DFT results

Mg₇In₂Ga₂ (space group C2/m), lead atom occupying an indium lattice site, 1 out of 6 by HSE => DOS near EF (about ±0.4 eV) 0.317 states/eV per atom
BaY₂NiO₅ (space group Immm), (100) facet, slab thickness = 7.5 Å by PBEsol+DMFT (remark: not the ground state) => largest paramagnetic-state d-shell local moment at long times 1.890 μB, maximum equal-time d-shell moment 1.923 μB
NbRh (space group P2/m), (001) facet, slab thickness = 18.0 Å by HSE03 (remark: doubtful: it includes the strain energy of another functional's geometry) => surface energy σ 2.29 J/m^2
NaIn₂GaI₄ (space group P2/m), neutral sodium vacancy, simulation box of 32 atoms by GGA-PBEsol => mean outward NN displacement Δr around the defect 0.041 angstrom, displacement d_max of the most displaced host atom 0.077 angstrom
CuGeO₃ (space group P2₁/c), (010) facet, slab thickness = 6.8 Å by HISS (remark: doubtful: it includes the strain energy of another functional's geometry) => surface energy σ 1.03 J/m^2
MgTiF6 (space group P-31c), Bi substituting for Ti, 1 in 6 by vdW-DF-cx => net magnetic moment of the simulation cell (spin only) 1 μB, largest on-site spin moment 0.224 μB
Pt₅S₅Se₄Te (space group P3m1) by HISS => DOS near EF (about ±0.4 eV) 0.147 states/eV per atom
CoCu₂Al₂ (space group R3m), silicon atom occupying an aluminum lattice site (next to 9 Al and 3 Co), 1 out of 14 by r²SCAN (remark: doubtful) => net magnetic moment of the simulation cell (spin only) 10.1 μB
Sr₈BiSb₅ (space group I4̄), neutral oxygen interstitial, supercell size: 28 atoms, reference: pure elements by optB88-vdW (remark: doubtful: it includes the strain energy of another functional's geometry) => defect formation enthalpy ΔHf -3.06 eV
Co₃AsO₈ (space group R3̄m), tellurium atom occupying an arsenic lattice site, 1 out of 4 by r²SCAN+rVV10 => DOS near EF (about ±0.4 eV) 0.460 states/eV per atom, spin polarisation near the Fermi level -69.04 %, net magnetic moment of the simulation cell (spin only) 6.999 μB, largest on-site spin moment 0.499 μB
In5GaAl4P6Sb4 (space group Cm) by PET-OMat-S (machine-learned potential) => Voigt–Reuss–Hill shear modulus 27.04 GPa, Young's modulus (Voigt–Reuss–Hill average) 69.40 GPa, highest Γ-point phonon frequency of the simulation cell 414.8 cm-1, ΔE_mix vs. R3m In₃Al₂P₃Sb₂ and R3m Ga₃Al₂P₃Sb₂ 10.82 meV per atom, Poisson's ratio from the Hill-averaged bulk and shear moduli 0.283, empirically estimated Vickers hardness 4.083 GPa
FePdNi₄ (space group C2/m), (100) facet, slab thickness = 11.3 Å by HSE => total magnetic moment per atom 1.17 μB per atom